Calculated properties

[PBEsol on r²SCAN geometries] monoclinic HfO2(001) film with Ti3AlC(001) top and bottom electrodes, model's only Ti atom bonded to three Al, one C, one Hf and one O in the electrode in a stack (remark: atoms' shifts narrowly missed their lab check; one small model of the interface; the stack's own moments are left out): initial-state Ti 2p binding-energy shift (relative to the mean line inside the electrode) = 0.41 eV